Calculated properties

compound	space group	system	method	complexity factor with 10²⁰ electrons per cm³ at 900 K	ratio of the best axis's peak power factor with electrons at 900 K to the worst axis's at that doping	complexity factor with 10²⁰ holes per cm³ at 900 K	ratio of the best axis's peak power factor with holes at 900 K to the worst axis's at that doping
RuP3	P-1	temperature: 900, doping: 20	DFT (r2SCAN)	1.3	4.6	0.9	2.4